Simulation summary

compound & symmetry & functional & formation energy [eV/atom] \\
\hline
ZnLa2SiO6 & R-3 & r²SCAN & -3.13 \\
Pb5SnS5Te & P3m1 & MACE-MPA-0 (machine-learned potential) & -0.45 \\